DFT results

crystal, symmetry, method, remark, energy of formation [eV per atom]
Co4Ni3Al, P2/m, MACE-MPA-0 (machine-learned potential), -, -0.10
Li2SnF6, P321, DFT-HSE06, doubtful: it includes the strain energy of another functional's geometry, -2.84
Ir7In, Fm-3m, SG4, -, 0.04
Al1 Ge1 Zr1, #63, PET-OMat-S (machine-learned potential), -, -0.56
Sr6SSe3Te2, C2/m, DFT-PBEsol, -, -1.95
ordered Na0.5K0.5InO, #8, optB88-vdW, -, -1.31
AgPdAu2In, P3m1, DFT-PBEsol, -, -0.12
Au1 Ni3 Sn3, #8, MACE-MPA-0 (machine-learned potential), -, -0.15